First-principles data

| formula | space group | system | method | remark | density of states within about 0.4 eV of the Fermi level [states/eV per atom] | spin polarisation near the Fermi level [%] | net spin moment of the cell [μB] | largest spin moment on one atom [μB] | interaction energy of the pair (negative for attraction) [eV] |
|---|---|---|---|---|---|---|---|---|---|
| Fe8Al5ZnGe2 | Amm2 | near pair | GGA-PBEsol | doubtful: it relaxed to a cell whose proportions differ from the given one's by over 8% | 1.029 | -47.50 | 9.16 | 1.119 | -0.082 |